Computed values

r²SCAN predicts that Ga2Cu2Ca2Ba [R-3m] has an atomic volume of 27 Å^3/atom. v2-sregTM predicts that Ti8Ge [I4/mmm] has a computed energy band gap of 0.0 eV. vdW-DF2 gives Sc6Al2O [Fm-3m] a ΔEf of -1.0 eV/atom. PBEsol gives RuY [P6_3/mmc] an atomic volume of 22 Å^3/atom. optB86b-vdW predicts that Cu3LiNa2C6 [R32] has a computed energy band gap of 1.6 eV. r²SCAN gives Ti5Ru6W [Cmmm] (lattice parameters set to WRu6Al5 values) a K0 of 322 GPa. MACE-MPA-0 (machine-learned potential) predicts that Mg2CdZnTe4 [Cm] (-0.5% uniaxial strain along [001]) has an atomic volume of 34 Å^3/atom. r²SCAN predicts that TaRuCoAl9 [R3] has a computed energy band gap of 0.0 eV. PBEsol predicts that Ni2MnFe [Pmm2] has an atomic volume of 11 Å^3/atom. HSE06 gives LuCaNaH6 [P-6] ((11-20) in-plane biaxial strain of +1.6%, no out-of-plane cell relaxation) (remark: doubtful) a directional harmonic mean hole mass ⟨1/mh*⟩⁻¹ of 1.208 m₀. r²SCAN gives Al2Cu12MgLi [Imm2] (biaxial ε∥ = +1.6%, (010) plane) an atomic volume of 12 Å^3/atom. r²SCAN predicts that ZrBaN2 [P4/nmm] (uniaxial ε_[001] = +3%, ε⊥ = 0) has a directional harmonic mean hole mass ⟨1/mh*⟩⁻¹ of 0.551 m₀, a ΔE vs. the undeformed cell of 5.964 meV atom⁻¹ and a tension-positive uniaxial stress of 3.582 GPa. HSE06+D3 gives β-oxygen (O) a mean nearest-neighbour distance of 1.210 Å, a smallest first-neighbour distance of oxygen of 1.210 Å and a maximum first-shell bond length around oxygen of 1.210 Å. HISS predicts that Pt7Co [Fm-3m] (biaxial ε∥ = +1%, (001) plane) (remark: doubtful) has a net magnetization of 0.7 μ_B/atom. r2SCAN-L predicts that Ta3GaC2 [P63/mmc] (remark: doubtful: it includes the strain energy of another functional's geometry) has a ΔEf of -0.6 eV/atom. PET-OMat-S (machine-learned potential) gives USbBi [P4/nmm] ((001) in-plane biaxial strain of +3.6%, no out-of-plane cell relaxation) a ΔE vs. the undeformed cell of 36.07 meV atom⁻¹ and an avg. in-plane stress (+ = tension) of 5.145 GPa. PBEsol predicts that In3AgAu3Pd2 [P-62m] (pressurized to 5 GPa) has an atomic volume of 17 Å^3/atom. PBEsol predicts that Sr4SiGe3 [Cm] has a K0 of 44 GPa. PBEsol predicts that MgRaSbH [P3m1] has an elastic Debye temperature θD of 224.7 K. rVV10 gives TaCl3Br [C2/m] a lowest optical-branch frequency at the BZ center (negative for an imaginary mode) of 34.99 cm⁻¹. r2SCAN+rVV10 gives ZrVS3Se [Pm] a net magnetization of 0.2 μ_B/atom. HSE06 predicts that GaPt6Ge [I-42m] ((001) in-plane biaxial strain of +1.6%, no out-of-plane cell relaxation) has a computed energy band gap of 0.0 eV. LDA predicts that CoRuW2 [P4/mmm] has a D(E) averaged from about 0.2 eV below to about 0.2 eV above EF of 0.816 states/eV per atom and a mean Fermi velocity ⟨vF⟩ of 5.069 10⁵ m/s. PET-MAD-S 1.6 (machine-learned potential) predicts that Zn2SrK2S4 [C2/m] has a lowest optical-branch frequency at the BZ center (negative for an imaginary mode) of 56.21 cm⁻¹.